DFT results

[HSE06] orthorhombic Rb3Au7 (space group Cmmm, no. 65), at the r2SCAN equilibrium geometry, lattice constants ordered a < c < b: ρλ along the a axis at constant λ = 64.2 ×10⁻¹⁶ Ω m², ρ₀λ product along b (constant mean free path approximation) = 53.3 ×10⁻¹⁶ Ω m², product of bulk resistivity and electron mean free path for current along c, with constant mean free path = 19.8 ×10⁻¹⁶ Ω m², ρλ product (constant mean free path, from the direction-averaged conductivity) = 35.4 ×10⁻¹⁶ Ω m²